Calculated properties

crystal; system; functional; remark; result
OH-terminated α-cristobalite SiO₂(101), 4.9 single SiOH/nm²; "reaction O-V(NMe2)3* → O-VH(NMe2)2* + MeN=CH2 (β-hydride elimination; following O-H* + V(NMe2)4 → O-V(NMe2)3* + HNMe2; the grafted V is bonded to one O of the surface), 1.63 nm² cell"; ωB97M-V//r2SCAN+rVV10 with a CCSD(T) cluster correction; "not checked against measurements; the reference surface isn't in its lowest form"; product desorption energy 1.01 eV
β-Si₃N₄(0001) terminated with 6.0 NH₂/nm² and 6.0 NH/nm²; etch step (*N)2(*NH)Si(NH2) + HF(g) + NH3(g) → (*N)(*NH)SiF(NH2) + *NH + NH3(g) (HF breaking the Si-N back bond (to *N), with NH3 as the proton's relay), 1.50 nm² cell; r2SCAN+rVV10; "not checked against measurements; a better way to the gas may need less"; E_des of the gaseous product 0.31 eV